r²SCAN run on Al7GaN8 in Cm, Pt-for-Al substitution, ordered alloy, Wyckoff position 2a, coordinated by 4 N at an average distance of 1.90 Å finished: nearest-neighbour Pt–N distance, charge state +3 = 1.94 Å, displacement of Pt from the lattice site in charge state +3 = 0.08 Å, nearest-neighbour Pt–N distance, charge state +2 = 1.99 Å, displacement of Pt from the lattice site in charge state +2 = 0.10 Å, nearest-neighbour Pt–N distance, charge state +1 = 2.03 Å, displacement of Pt from the lattice site in charge state +1 = 0.06 Å